{"compound": "tetragonal TlTc2Zr3 (001)", "space_group": "P4/mmm", "method": "r2SCAN meta-GGA", "surface energy [J/m²]": 1.19}